Formula & Case & Functional & Remark & Result \\
\hline
clean Ru(0001) & reaction [C8H17S]* + HfCl4 → Cl* + [C8H17S]HfCl3 at a full inhibitor layer of 1-octanethiol (bound by OctSH → C8H17S* + ½ H2; 5.7 per nm²), less one molecule per cell,, A = 1.57 nm² per cell & optB88-vdW//r2SCAN+rVV10 & not checked against measurements; from a constrained structure, not a true saddle; the products lie above the transition state; the reference layer relaxed to a lower form; the top may be a constrained point on the way into the layer & transition-state energy (relative to the separated reactants) 0.57 eV \\
a-HfO2 with a surface OH coverage of 6.7 per nm² & reaction Hf(NMe2)4 → HfC8H24N4(H)* (in which the surface's O-H bond parts, with what it took from the surface in brackets; Hf(NMe2)4 = tetrakis(dimethylamido)hafnium) at a full inhibitor layer of (dimethylamino)dimethyl(3,3,3-trifluoropropyl)silane (bound by SiMe2(C2H4CF3)(NMe2) + H* → SiC5H10F3* + C2H7N; 1.7 per nm²), less one molecule per cell,, surface cell area 1.19 nm², p = 10 Pa & transition-state theory on optB88-vdW//r2SCAN+rVV10 & not checked against measurements; one patch of a glass that a learned potential made; with estimated vibrations & log10 of the rate constant of the reaction from the adsorbed state in s⁻¹ (250 °C) 8.6 \\
clean Mo(110) & MoCl5 adsorbed on a full inhibitor layer of 1-hexene (bound by BuCHCH2 → BuCHCH2*; 3.3 per nm²), surface cell area 1.54 nm², p = 10 Pa & transition-state theory on r2SCAN+rVV10 & not checked against measurements; the adsorbed precursor has a lower state, perhaps behind a barrier; with estimated vibrations & log10 of the equilibrium fractional coverage by the intact molecule, ignoring reactions (400 °C) 0.0 \\
hydroxylated wurtzite ZnO(0001), with 5.6 bridging OH per nm² & reaction Hf(NMe2)4 → Hf(NMe2)3* + NMe2* (Hf(NMe2)4 = tetrakis(dimethylamido)hafnium) at a full inhibitor layer of (dimethylamino)trimethylsilane (bound by SiMe3(NMe2) + H* → SiC3H9* + C2H7N; 2.8 per nm²), less one molecule per cell,, 1.44 nm² cell & optB88-vdW//r2SCAN+rVV10 & not checked against measurements; a surface atom is drawn up, over an unknown barrier; other bonds change too; the polar slab has an unscreened field & reaction energy (from the separated reactants to the adsorbed products) -2.00 eV \\
clean TiN (100) facet & reaction MoO2(acac)2 → C10H13MoO6* + H* (by C-H scission, on the surface's metal atoms; MoO2(acac)2 = bis(acetylacetonato)dioxomolybdenum), A = 1.78 nm² per cell & rev-vdW-DF2//r2SCAN+rVV10 & not checked against measurements & reaction energy (from the separated reactants to the adsorbed products) -4.22 eV \\
Cu2O(100) with 5.6 bridging OH per nm² (a model of copper's native oxide), carrying the product of Mo(C6H6)2 → C12H11Mo* + H* (by C-H scission) & reaction Mo(C6H6)(C6H5)* + H2 → Mo(C6H5)(H2)* + C6H6 (with the co-reactant's H-H bond parted), 1.43 nm² cell & HSE06-D3(BJ)//r2SCAN+rVV10 & not checked against measurements; a higher saddle may lie on the way; a lower path may exist; an approximate top, which may be no true saddle; an unconfirmed saddle; the precursor's own reaction is doubtful & activation barrier (from the adsorbed state) 1.40 eV; transition-state energy (relative to the separated reactants) 1.27 eV \\
α-cristobalite SiO2(101) surface with a single-silanol density of 4.9 nm⁻² & MoCl5 adsorbed on a full inhibitor layer of (dimethylamino)trimethylsilane (bound by SiMe3(NMe2) + H* → SiC3H9* + C2H7N; 2.5 per nm²), surface cell area 1.63 nm², p = 10 Pa & transition-state theory on r2SCAN+rVV10 & not checked against measurements; with estimated vibrations & log10 of the equilibrium fractional coverage by the intact molecule, ignoring reactions (400 °C) -10.0 \\
clean W(110) & reaction Mo(NtBu)2(NMe2)2 → Mo(NtBu)(NMe2)2* + NtBu* (Mo(NtBu)2(NMe2)2 = bis(tert-butylimido)bis(dimethylamido)molybdenum) at a full inhibitor layer of aniline (bound by aniline → C6H6N* + ½ H2; 2.7 per nm²), less one molecule per cell,, surface cell area 1.48 nm², p = 10 Pa & transition-state theory on r2SCAN+rVV10 & not checked against measurements; from a constrained structure, not a true saddle; with estimated vibrations & log10 of the prefactor of the reaction from the adsorbed state in s⁻¹ (250 °C) 9.2; log10 of the rate constant of the reaction from the adsorbed state in s⁻¹ (250 °C) -12.7 \\
amorphous Al2O3 (7.2 OH per nm²) that has undergone O-H* + MoO2Br2 → O-MoO2Br* + HBr & reaction MoO2Br* + H2 → MoHOBr(OH)*, A = 1.11 nm² per cell & r2SCAN+rVV10 & one patch of a glass that a learned potential made; the slab has a lower form & length of the new H-O bond in the product 1.02 Å; length of the new Mo-H bond in the product 1.69 Å \\
amorphous Si3N4 with 4.3 NH2 and 4.3 NH per nm² & reaction [C6H12BO2]* + Ru(tmm)(CO)3 → [C6H12BO2]Ru(tmm)(CO)2* + CO (Ru(tmm)(CO)3 = tricarbonyl(trimethylenemethane)ruthenium) at a full inhibitor layer of pinacolborane (bound by HBpin + H* → BC6H12O2* + H2; 1.7 per nm²), less one molecule per cell,, 1.16 nm² cell, gas at 10 Pa & transition-state theory on rev-vdW-DF2//r2SCAN+rVV10 & not checked against measurements; its edge-sharing tetrahedra may be unusually reactive; one patch of a glass that a learned potential made; the slab has a lower form; with estimated vibrations & log10 of the rate constant of the reaction from the adsorbed state in s⁻¹ (250 °C) -6.2 \\
bare cubic TaN(100), distorted & HfCl4 adsorbed on a full inhibitor layer of acetic acid (bound by AcOH → C2H3O2* + ½ H2; 5.2 per nm²), surface cell area 1.54 nm², p = 10 Pa & transition-state theory on optB88-vdW//r2SCAN+rVV10 & not checked against measurements; its electronic state is in doubt; the ideal slab's distortion is peculiar to this cell; with estimated vibrations & log10 of the equilibrium fractional coverage by the intact molecule, ignoring reactions (250 °C) -9.2 \\
H-terminated Si0.5Ge0.5(100)-(2×1) (one H per dimer atom) & reaction Ge-H* + Ru(EtCp)2 → Ge-Ru(EtCp)* + EtCpH (Ru(EtCp)2 = bis(ethylcyclopentadienyl)ruthenium), A = 1.22 nm² per cell & rev-vdW-DF2//r2SCAN+rVV10 & r2SCAN+rVV10 missed its lab check on barriers; one random arrangement of the alloy & activation barrier (from the adsorbed state) 1.68 eV; transition-state energy (relative to the separated reactants) 1.06 eV \\
Si(110), with one H on each top Si atom & reaction Si-H* + MoOCl4 → Si-(MoOCl4·H)*, 1.25 nm² cell & HSE06-D3(BJ)//r2SCAN+rVV10 & r2SCAN+rVV10 missed its lab check on barriers; its electronic state is in doubt; the path was followed in a higher electronic state & transition-state energy (relative to the separated reactants) 0.31 eV \\
amorphous MoO3 with 4.1 OH per nm² (a model of molybdenum's native oxide) & reaction Ru(tmm)(CO)3 → Ru(tmm)(CO)2* + CO (Ru(tmm)(CO)3 = tricarbonyl(trimethylenemethane)ruthenium) at a full inhibitor layer of ethanol (bound by EtOH + OH* → C2H5O* + H2O; 3.4 per nm²), 1.46 nm² cell, gas at 10 Pa & transition-state theory on rev-vdW-DF2//r2SCAN+rVV10 & not checked against measurements; from a constrained structure, not a true saddle; one patch of a glass that a learned potential made; with estimated vibrations & log10 of the rate constant of the reaction from the adsorbed state in s⁻¹ (250 °C) -3.1 \\
bare Cu(111) & reaction [C2H4S2]H* + HfCl4 → [C2H4S2]HfCl3* + HCl at a full inhibitor layer of 1,2-ethanedithiol (bound by ethanedithiol → C2H5S2* + ½ H2; 6.1 per nm²), 1.48 nm² cell, gas at 10 Pa & transition-state theory on r2SCAN+rVV10 & not checked against measurements; the separated products may be too high; with estimated vibrations & Arrhenius activation energy of desorption of the gaseous product (250 °C) 0.33 eV; log10 of the prefactor of desorption of the gaseous product in s⁻¹ (250 °C) 14.8; log10 of the rate constant of desorption of the gaseous product in s⁻¹ (250 °C) 11.6 \\